{"compound": "Pb2SeO4F2", "space_group": "C2/c, monoclinic", "system": "(001) surface plane, 8.3 Å thick film", "method": "HISS", "E_vac − E_CBM [eV]": 1.8}
{"compound": "intermetallic ScTiNi", "space_group": "Pnma, orthorhombic", "method": "vdW-DF2", "density of states N(E) averaged over approximately EF ± 0.4 eV [states/eV per atom]": 0.948}
{"compound": "Ag3Zn3Al", "space_group": "P63/m", "method": "PBEsol", "density of states N(E) averaged over approximately EF ± 0.4 eV [states/eV per atom]": 0.244}
{"compound": "Ag2HfCl6 (silver hafnium chloride)", "space_group": "P-31m, trigonal", "system": "two-dimensional structure, 4-layer", "method": "r2SCAN+D3(BJ)", "ionization energy [eV]": 7.1}
{"compound": "FeCo6Ni2", "space_group": "Immm", "method": "SevenNet-l3i5 (machine-learned potential)", "compression modulus [GPa]": 137}
{"compound": "L12 SnPt3", "space_group": "Pm-3m, cubic", "system": "Sb at the Sn position, 1 out of 8", "method": "HSE06", "density of states N(E) averaged over approximately EF ± 0.4 eV [states/eV per atom]": 0.211}
{"compound": "HfMo2N3", "space_group": "P6322", "system": "(10-10) surface, 8.7 Å film", "method": "rMS-RPBEl", "remark": "doubtful: the differences between the cells may be largely numerical noise or rounding", "electron work function [eV]": 3.1}
{"compound": "Li2SnF6", "space_group": "P42/mnm", "system": "neutral F vacancy (site 1 of 2), 36-atom cell, from the pure elements", "method": "HSE06", "remark": "doubtful: it includes the strain energy of another functional's geometry", "formation energy [eV]": 4.8}